## lithium aluminum iodide (P-4m2, #115)
PBE0 results
calculated band gap: 1.40 eV

## kesterite copper zinc silicon selenide
DFT (PBEsol) results
calculated band gap: 0.65 eV
experiment: Cu2ZnSiSe4 (orthorhombic, wurtzite-derived, Pmn21): band gap = 2.2 eV

## scandium(III) nitride (P63/mmc, #194), +0.75% equibiaxial strain in (0001)
PBE0 results
calculated band gap: 2.14 eV
experiment: unstrained ScN (Fm-3m): band gap = 0.9 eV

## LiAg (P3m1, #156)
DFT (PBEsol) results
calculated band gap: 0.00 eV